With HSE06 on r²SCAN geometries, we obtain for a Ga atom (bonded to 4 O; 3.96 Å from the defect) at interstitial H (charge -1; as H on metal; nearest metals In at 1.8 Å, In at 1.9 Å, Zn at 2.6 Å, Ga at 2.8 Å and In at 3.4 Å) in low-density non-crystalline InGaZnO4 (mass density 5.24 g/cm³) (remark: such values missed their lab check; a learned potential made the glass; usually not the lowest form at this charge; includes a lasting rearrangement of the glass; the sign means little, as η is near 1) a ⁷¹Ga quadrupole coupling C_Q (eQV_zz/h) of -15.4 MHz. With r²SCAN ΔSCF on r²SCAN+rVV10 geometries, we obtain for an O atom (in CHO2; bonded to C, and to Mo of the surface; accepting an H bond from O) of reacted HCOOH (split into CHO2 (on Mo) and H (on O)) on (110) surface of molybdenum with a 2×1 superstructure of oxygen in threefold hollows at half-monolayer coverage (adsorbate coverage of 0.89 per nm²) (remark: other products may be lower) an E_B(O 1s) (E_F = 0, calibrated to one experimental line) of 532.16 eV. With HSE06 on r²SCAN+rVV10 geometries, we obtain for paired Al_Zr and V_O at the 180° DW on (010) in o-ZrO2 (Pca2_1) (tetragonal distortion in antiphase across a Pbca-like boundary, polar layers not offset, net charge +1, pair at nonpolar parent coordinates (0, 0, 0) and (0.25, -0.25, -0.25), O site of coordination number 3, 54 Å² of boundary per pair, boundary motion with O traversing the cation plane) (remark: not checked against measurements) a ΔE‡ for motion of the undefected domain wall, same area of wall of 0.768 eV. With r²SCAN+rVV10//rev-vdW-DF2, we obtain for the reaction of gaseous TiI4 with 4 SiH3N(CH3)2(g) to give solid TiSi2, 4 CH3NCH2(g), 2 SiI2(g) and 8 H2(g) (remark: this method missed its lab check, putting depositions too far uphill) a reaction energy (electronic) of 9.64 eV, a Gibbs free energy of reaction at 200 °C and 1 bar partial pressure of each gas of 3.16 eV, a Gibbs free energy of reaction at 300 °C and 1 bar partial pressure of each gas of 2.03 eV and a Gibbs free energy of reaction at 400 °C and 1 bar partial pressure of each gas of 0.88 eV. With HISS, we obtain for an O vacancy with added H near the interface of amorphous HfO2 on amorphous In2O3 (2.4 Å into the amorphous In2O3 from interface 1) (remark: one site in one model; a lower structure may be missing; the passivant doesn't stay bonded at the defect; includes a wider rearrangement of the stack; not checked against measurements) an energy gain on capture of a free H atom (positive if bound), Fermi level at the a-In2O3 valence band maximum of 5.64 eV, a binding energy E_b referenced to an isolated H atom, positive for a bound state, for the Fermi level at the middle of the amorphous In2O3 band gap of 4.16 eV and a binding energy with respect to atomic H (positive = exothermic binding) at E_F = E_C of amorphous In2O3 of 2.68 eV. With LAK on r²SCAN geometries, we obtain for an H atom (neighbours Zn at 1.70 Å (which has 3 O), Zn at 1.75 Å (3 O), In at 2.39 Å (5 O); nearest O at 2.67 and 2.76 Å) at interstitial H (charge -1; as H on metal; nearest metals Zn at 1.7 Å, Zn at 1.8 Å, In at 2.4 Å, In at 3.2 Å and Ga at 3.2 Å) in In-Ga-Zn oxide (amorphous, 4:2:3 metal atomic ratio) (remark: such values missed their lab check, which had only other elements; a learned potential made the glass; usually not the lowest form at this charge; includes a lasting rearrangement of the glass) a ²H quadrupole coupling constant C_Q of 0.050 MHz and an EFG asymmetry parameter η of 0.67. Calculations on the reaction CpH* → (Cp)* + H* on Rh(111) precovered with 7.9 CO per nm² (supercell area of 1.01 nm²) with harmonic transition-state theory on optB88-vdW//rev-vdW-DF2 (remark: the same calculation in rev-vdW-DF2 missed its lab check on clean surfaces' barriers; any barrier to entering the layer is left out) yield a log10 of the reactive uptake coefficient at 300 °C, excluding site blocking by the layer of 0.0. Calculations on the fragmentation of the cyclic adsorbate CH(SiH3)CHCHCHCH into Cp and SiH3 adspecies on the silicon-terminated (112) facet of tetragonal MoSi2 with r²SCAN+rVV10//rev-vdW-DF2 (remark: not checked against measurements; the surface itself rearranges) yield a ΔE_r (each adsorbed species calculated separately) of -0.18 eV. With ωB97M-V/SMD//B3LYP-D4, we obtain for Si-N bond breaking by aqueous NH4⁺/HF2⁻ etchant in the Si nitride model cluster Si(OH)3-N(SiH3)2 (3 extra explicit H2O, [preassociated etchant] = 1 M, associative mechanism) (remark: this method missed its lab check) a Gibbs free energy of the reactant complex relative to the separated reactants at 25 °C of 26.7 kJ/mol, a G_rel of the Si–F bond-forming, H-transfer transition state TS1 (25 °C, zero at separated reactants) of 54.2 kJ/mol, a Gibbs energy change from the separated reactants to the first intermediate (adduct) at 25 °C of 38.6 kJ/mol, a relative Gibbs energy of TS2 (hydrogen transfer, 25 °C, separated reactants as zero) of 62.6 kJ/mol, a free energy of intermediate 2 (an adduct) with respect to the isolated reactants at 25 °C of 25.8 kJ/mol and a Gibbs free energy change from the isolated reactants to transition state 3 (silicon–nitrogen bond scission) at 25 °C of 26.1 kJ/mol. With PBEsol on HSE06 geometries, we obtain for the mean line of the regular O atoms inside the amorphous Al2O3 in a stack of a-Al2O3-coated ZnO(11-20) (remark: one small model of the interface) a SD of the initial-state O 1s CLS over atomic sites of 0.44 eV. With HSE06, we obtain for v_Al in AlN (charge -2, spin 1/2, about Cs symmetry, nucleus: N with 3 Al at 1.79 to 1.80 Å, 3.48 Å from the atom with the most spin, mean of 2 alike) a smallest-magnitude principal value of the ¹⁴N hyperfine tensor of 0.60 MHz, a principal component of A(¹⁴N) with the second-largest magnitude of 0.62 MHz, a largest-magnitude principal component of the nitrogen-14 hyperfine interaction of 5.54 MHz and a core-polarization correction to the ¹⁴N Fermi-contact hyperfine coupling of -1.53 MHz. Calculations on the removal of one surface atom as Pt(g) on Cl-covered Pt(110) at a coverage of 2.3 Cl atoms/nm², starting from the clean surface (0.87 nm² supercell) with RPBE//r²SCAN+rVV10 (remark: not checked against measurements; an upper bound; its electronic state is in doubt; r2SCAN+rVV10's magnetism here may be an artefact) yield an energy required for removal at the least strongly held site found, any ligands being taken from the surface of 4.68 eV. Calculations on an O atom (neighbours Zn at 1.99 Å (which has 5 O), In at 2.06 Å (5 O), In at 2.19 Å (6 O); 2.74 Å from the defect) at interstitial H (charge -1; as H on metal; nearest metals Ga at 1.6 Å, In at 2.2 Å, Zn at 3.2 Å, Zn at 3.3 Å and Zn at 3.3 Å) in In-Ga-Zn oxide (amorphous, 3:1:2 metal atomic ratio) with LAK ΔSCF on r²SCAN geometries (remark: not checked against measurements; a learned potential made the glass; usually not the lowest form at this charge; without the cell's charged background, about 0.2 eV higher per unit of positive charge) yield an O 1s core-level binding energy shift relative to the O average in the defect-free film of -0.78 eV. With ωB97M-V/C-PCM//B3LYP-D4, we obtain for the oxidation by aqueous H2O2 of the Si–Si bond in silicon modeled as a SiH2(OH)–SiF3 cluster (stepwise oxidative pathway, 1 M etchant, 3 added explicit waters) (remark: this method missed its lab check) a Gibbs free energy of the reactant complex relative to the separated reactants at 25 °C of 22.0 kJ/mol, a G_rel of the Si–O bond-forming, H-transfer transition state TS1 (25 °C, zero at separated reactants) of 27.9 kJ/mol, a ΔG (separated reactants → intermediate, bond uncleaved, T = 25 °C) of 30.3 kJ/mol, a G(TS2) − G(separated reactants) for Si–O bond making, Si–Si and O–O bond breaking and H transfer at 25 °C of 56.3 kJ/mol and a relative Gibbs energy of the post-reaction complex (25 °C, separated reactants as zero) of -554.3 kJ/mol. Calculations on a proton bound to O at the 180° domain wall on (010) in polar orthorhombic (Pca21) ZrO2 (with the tetragonal pattern kept and the polar layers in register, charge +1, defect at (0.25, 0.25, 0.25) of the non-polar parent's cell, 4-fold O site, one defect per 54 Å² of wall, wall moving with oxygen staying in its cation tetrahedron) with LDA on r²SCAN+rVV10 geometries (remark: not checked against measurements) yield a ΔE‡ for motion of the undefected domain wall, same area of wall of 0.174 eV. With optB88-vdW on rev-vdW-DF2 geometries, we obtain for an ordered monolayer of the silanetriol C11H24O3Si (O-H* + R-Si(OH)3 → O-Si(OH)2R* + H2O, R = undec-10-enyl) on α-quartz SiO2(0001) surface with a geminal silanol density of 9.7 nm⁻² (remark: this kind of calculation missed its lab check; the silanes aren't cross-linked; at one density or more, includes a rearrangement of the surface) a surface density that minimises the energy per molecule, of the two values 3.25 and 4.87 of 4.87 molecules/nm². Calculations on the step along [011] on the (100) surface of cubic Cu [Fm-3m] (obtained from the unreconstructed stepped (11 -1 1) surface with single-layer steps and 13.9 Å terraces) with RPBE on rescaled PBEsol geometries (remark: such dipoles came out smaller than the few measured ones) yield a step dipole moment per repeat unit (positive when it reduces the work function) of 0.032 D. Calculations on randomly placed Au atoms on Al sites in AuAl2 [Fm-3m] (5.8 per 100 lattice sites, or 9% of the Al sites) with PBEsol yield a r.m.s. atomic displacement √⟨u²⟩ relative to the lattice sites of 0.13 Å and a largest principal strain against the perfect crystal at equal volume (in any cell, uncertain by up to 2 points) of 0.8 %. With r²SCAN+rVV10, we obtain for SiH2(ads) on bare cubic-phase TaN(100), distorted (molecular adsorption, coverage 0.65 nm⁻²) (remark: this method missed its lab check; the thin slab distorts; the surface is metastable, as it has a lower form; a bond of the surface opens) an electronic adsorption energy ΔE_ads, exothermic negative of -4.76 eV. Calculations on wurtzite GaN:Mg (6.25% of cation sites) with compensating N vacancies (2.08% of N sites) (zero stress, one Ga45Mg3N47 SQS supercell, coherent switching path through the planar layered-hexagonal structure) with PBEsol yield a spontaneous polarisation along c, taken as half the switched charge of 129.5 μC/cm2. With B2GP-PLYP-D3(BJ)//ωB97X-D3(BJ), we obtain for dissociative electron attachment to gas-phase IrOBr4 yielding IrBr4⁻ + O (remark: not checked against measurements) a thermochemical threshold at 0 K of -0.86 eV. With harmonic transition-state theory on RPBE//rev-vdW-DF2, we obtain for the transfer of a single fluorine atom from adsorbed Al(N(CH3)2)F2 to the aluminum-terminated Al3Ta(110) surface leaving adsorbed Al(N(CH3)2)F a base-10 logarithm of the forward reaction rate constant in s⁻¹ at 200 °C of 6.2, a base-10 logarithm of the forward reaction rate constant in s⁻¹ at 300 °C of 7.4, a base-10 logarithm of the forward reaction rate constant in s⁻¹ at 400 °C of 8.3, a lg(k_rev/s⁻¹) at 300 °C, site-normalised, unit coverages of 12.9 and a log10 of the reactive uptake coefficient per gas-surface collision at T = 300 °C of 0.0. With r²SCAN+rVV10, we obtain for the etch step CH2F2(g) → CH2F (on 1 Si) + F (on 1 Si) (CH2F2 breaking its C-F bond) on bare p(2×2)-reconstructed Si(100) surface (buckled dimers) (cell area 1.18 nm²) a scissile F–C bond length in the transition structure of 1.73 Å and a lower bound for the imaginary wavenumber at the transition state of 417 cm^-1. With r²SCAN+rVV10, we obtain for pseudomorphic Al on Ag(111) (1 monolayer) a surface work function of 4.28 eV, a nearest-neighbor distance from the first layer to substrate Ag of 2.82 Å, a q_Bader per atom (first layer) of 0.30 e and a top-layer spin magnetic moment per atom (Hirshfeld, absolute value) of 0.00 Bohr magnetons. Calculations on pseudomorphic Ru on monolayer h-BN with r²SCAN+rVV10 (remark: this method missed its lab check on wetting) yield a ΔE per atom for adding monolayer 1 from unstrained bulk metal (< 0 for wetting) of 2.37 eV, a ΔE per atom for adding monolayer 2 from unstrained bulk metal of 0.21 eV, a ΔE per atom for adding monolayer 3 from unstrained bulk metal of 0.41 eV, an areal energy cost of depositing the first monolayer from the bulk metal (negative if favorable) of 7.03 J/m^2 and a binding energy per atom of the first monolayer relative to free atoms (positive = bound) of 4.30 eV. Calculations on the gas-phase dissociation CoOF2 → CoF2 + O with PBE0-D3(BJ)//ωB97X-D3(BJ) (remark: not checked against measurements) yield a bond cleavage energy at 0 K of 1.68 eV. With RPBE//rev-vdW-DF2, we obtain for the HfSi(210) surface reaction SiBrCl* → SiBr* + Cl* (Si-terminated slab, cell edges b < c < a) (remark: not checked against measurements) a ΔE_r (each adsorbed species calculated separately) of -0.41 eV. Calculations on the third transition state in the aqueous cleavage of the Si-O bond of Si(OH)2-O in the ring Si(OH)2O(SiH2O)3 (a cluster model of SiO2) by HF (3 further explicit waters, etchant at 1 mol/L, associative path; at this point: Si-O breaks) with ωB97M-V/SMD//B3LYP-D4 yield a WBI of the Si–O bond to the leaving group of 0.25, an IAO partial charge of the central Si of 1.95 e and an IAO charge on the leaving O of -0.86 e. Calculations on polar orthorhombic (Pca21) ZrO2 with Cd on 6.25% of the cation sites and compensating vacancies on 3.12% of the O sites (zero stress, single Zr30Cd2O62 SQS, homogeneous polarization switching via Pbcm, O ions crossing the cation planes) with r²SCAN+rVV10 (remark: this method missed its lab check; real films switch at far lower fields) yield a theoretical intrinsic coercivity from the steepest slope of the polarization-reversal path, forward of 15.3 MV/cm and an intrinsic E_c from the steepest slope of the path (backward) of 15.3 MV/cm. Calculations on an In atom (neighbours O at 2.05, 2.14, 2.15, 2.17 and 2.19 Å; nearest metal In at 3.25 Å; 5.21 Å from the defect) at an O vacancy holding one H (charge 0; as H on metal; the missing O was bonded to 3 In and 1 Ga; nearest metals In at 2.1 Å, In at 2.4 Å, Ga at 2.6 Å, In at 3.0 Å and In at 3.0 Å) in In-Ga-Zn oxide (amorphous, 4:1:1 metal atomic ratio) with r2SCAN (remark: a learned potential made the glass; this form is never the stable one in HSE06) yield a local s spin magnetization inside the PAW sphere of 0.002 electrons, a p-projected spin density integrated over the atomic PAW sphere of 0.002 electrons and an atomic d spin population ρ_d within the PAW radius of 0.001 electrons. Calculations on the reactant-side complex (gas-phase insertion, GaF3 + SiCl2 → Ga(SiCl2F)F2) (in the singlet electronic state) with r²SCAN-D4//ωB97X-D3(BJ) (remark: not checked against measurements) yield an enthalpy at 298 K with respect to the infinitely separated reactants of -138.5 kJ/mol. With r²SCAN + T-matrix and Boltzmann transport, we obtain for Zr_B in zinc-blende BAs (off-centre Zr configuration, q = +1, n_def = 1 × 10^20 cm^-3, phonon–electron scattering omitted) (remark: this method missed its lab check on dopants that give free carriers) a phonon thermal conductivity at 300 K with mean free paths limited to 20 nm by boundary scattering of 15.1 W m-1 K-1, a phonon thermal conductivity at 300 K with mean free paths limited to 100 nm by boundary scattering of 31.5 W m-1 K-1 and a phonon thermal conductivity at 300 K with mean free paths limited to 1000 nm by boundary scattering of 50.9 W m-1 K-1.